compound, theory, remark, "d_min(Si–Ta), adsorbate Si to surface Ta [Å]", "d_min(I–Si), adsorbate I to surface Si [Å]", "d_min(I–Ta), adsorbate I to surface Ta [Å]", maximum I-Si bond length within the adsorbate [Å]
adsorbed SiI₃ on Si-terminated TaSi₂(10-12), rev-vdW-DF2, "some starts fell apart, so it may be short-lived", 2.57, 3.08, 3.10, 2.72